monoclinic FeCo3Rh4As8 (Cm) | HSE06 (remark: doubtful: it includes the strain energy of another functional's geometry) | E_f -0.3 eV per atom
orthorhombic In3B2PAs4 (Imm2) | mBEEF (remark: doubtful: it includes the strain energy of another functional's geometry) | E_f 0.1 eV per atom
orthorhombic Ir2Ag3PtNi2Al8 (Amm2) | PET-OMat-S (machine-learned potential) | E_f -0.5 eV per atom
FeZn2Al3Ga3 (P-62m) | MS-B86bl (remark: doubtful: it includes the strain energy of another functional's geometry) | E_f 0.0 eV per atom
tetragonal RuCo4Al5 (P4/mmm) | r²SCAN+rVV10 (remark: doubtful: it includes the strain energy of another functional's geometry) | E_f -0.6 eV per atom
tetragonal TlHBr2 (I4/mcm) | HSE06 | E_f -0.6 eV per atom
trigonal BaRu2O6 (P-31m) | HSE06 | E_f -1.3 eV per atom
triclinic ordered Sr1.5Ca0.5Al2O5 (P1) | r2SCAN | E_f -3.3 eV per atom
monoclinic TiMo2NbTe4Se4 (Pm) | HSE06 (remark: doubtful: it includes the strain energy of another functional's geometry) | E_f -0.6 eV per atom
orthorhombic MnPd4Cu3Ni (Fmm2) | MACE-MPA-0 (machine-learned potential) | E_f -0.1 eV per atom
tetragonal Ba6In4O10TeSe (I4/mmm) | HSE06 | E_f -2.2 eV per atom
cubic Ba3Pd4Zn4 (I-43m) | r2SCAN | E_f -0.5 eV per atom
rhombohedral ordered Hf1.5Zr0.5CrMn3 (R3m) | SevenNet-0 (machine-learned potential) | E_f -0.2 eV per atom
WRu3SiGe (I4/mmm) | SCAN+rVV10 (remark: doubtful: it includes the strain energy of another functional's geometry) | E_f -0.4 eV per atom
tetragonal La4AgIn (P4/mmm) | r²SCAN+D3(BJ)-ATM | E_f -0.3 eV per atom
orthorhombic CuBiSF2 (Cmcm) | rSCAN (remark: doubtful: it includes the strain energy of another functional's geometry) | E_f -1.5 eV per atom
orthorhombic ordered Ta0.6Nb0.4C (Immm) | BEEF-vdW (remark: doubtful: it includes the strain energy of another functional's geometry) | E_f -0.6 eV per atom
orthorhombic Sc3Rh (Pnma) | r²SCAN+D3(BJ) | E_f -0.6 eV per atom
monoclinic SnBiSbTe4 (P2/m) | rev-vdW-DF2 (remark: doubtful: it includes the strain energy of another functional's geometry) | E_f -0.2 eV per atom
Rb2ZrBr3Cl3 (Fmm2) | SevenNet-0 (machine-learned potential) | E_f -1.9 eV per atom
trigonal TiNbMn4 (P-3m1) | MS1 (remark: doubtful: it includes the strain energy of another functional's geometry) | E_f -0.1 eV per atom
RhAsS (Pca21) | PET-OMat-S+D3(BJ) (machine-learned potential) | E_f -0.7 eV per atom
monoclinic PtVMoSe6 (Cm), two-dimensional crystal, 1 layer | HSE06 (remark: doubtful: it includes the strain energy of another functional's geometry) | E_f -0.6 eV per atom
orthorhombic cobalt diselenide | BEEF-vdW | E_f -0.2 eV per atom [experiment: CoSe2 (Pa-3): formation enthalpy = -105.5 kJ/mol (298.15 K, selected mean of calorimetric and electrochemical cell values)]